First-principles data

Compound  Symmetry  Case  Theory  Mean-field Néel temperature by the fit to orders [K]  Curie-Weiss temperature by the fit to orders [K]  Magnon bandwidth by the fit to orders [meV]  Magnon speed by the fit to orders [km/s]
MnNbF6  P-1  transition: Néel  r²SCAN fit to orders  66  -28  34  2.3